DFT results

AlAs (space group #216), [111] tensile test at a constant confining pressure of 8 GPa, other stresses relaxed, stress and strain measured from the hydrostatically compressed state / PBEsol / true tensile stress (at 30% tensile strain) 22.6 GPa
HfN (space group Fm-3m), in tension along [110], other stresses relaxed / PBEsol (remark: past the first instability in r2SCAN) / true tensile stress (at 20% tensile strain) 46.2 GPa / true tensile stress (at 22.5% tensile strain) 48.1 GPa / true tensile stress (at 25% tensile strain) 49.1 GPa / true tensile stress (at 27.5% tensile strain) 49.6 GPa / true tensile stress (at 30% tensile strain) 50.1 GPa / true tensile stress (at 32.5% tensile strain) 50.4 GPa
CdTe (space group #216), under [221] uniaxial tensile stress / RPBE / true tensile stress (at 15% tensile strain) 4.09 GPa / true tensile stress (at 16.2% tensile strain) 4.06 GPa / true tensile stress (at 17.5% tensile strain) 3.77 GPa
CSi (space group #216), under [221] uniaxial tensile stress / PBEsol / true tensile stress (at 15% tensile strain) 47.6 GPa / true tensile stress (at 17.5% tensile strain) 49.2 GPa / true tensile stress (at 20% tensile strain) 47.8 GPa
MoSi2 (space group #180), C40 phase, under uniaxial tensile stress along [2-1-10] / r2SCAN (remark: treated as a metal, though r2SCAN gives it a small gap) / true tensile stress (at 1% tensile strain) 3.86 GPa / true tensile stress (at 2.5% tensile strain) 9.15 GPa / true tensile stress (at 5% tensile strain) 16.4 GPa / true tensile stress (at 7.5% tensile strain) 22.3 GPa / true tensile stress (at 10% tensile strain) 26.7 GPa / true tensile stress (at 12.5% tensile strain) 29.8 GPa
RuSi (space group #221), under [210] uniaxial tensile stress / PBEsol (remark: past the first instability in r2SCAN) / true tensile stress (at 18.8% tensile strain) 28.3 GPa / true tensile stress (at 20% tensile strain) 26.7 GPa
Co (space group P63/mmc), in tension along [10-11], other stresses relaxed / PBEsol / true tensile stress (at 1% tensile strain) 2.90 GPa / true tensile stress (at 2.5% tensile strain) 7.12 GPa / true tensile stress (at 5% tensile strain) 13.5 GPa / true tensile stress (at 6.2% tensile strain) 16.2 GPa / true tensile stress (at 7.5% tensile strain) 17.7 GPa / true tensile stress (at 8.1% tensile strain) 17.6 GPa
InP (space group #216), ordered alloy with Cd substituting for 1 of 8 In atoms, charge-neutral In7CdP8 cell with F-43m symmetry, under [111] uniaxial tensile stress, remaining stresses zero / PBEsol / true tensile stress (at 1% tensile strain) 0.83 GPa / true tensile stress (at 2.5% tensile strain) 2.10 GPa / true tensile stress (at 5% tensile strain) 4.29 GPa / true tensile stress (at 7.5% tensile strain) 6.52 GPa / true tensile stress (at 10% tensile strain) 8.68 GPa / true tensile stress (at 12.5% tensile strain) 10.5 GPa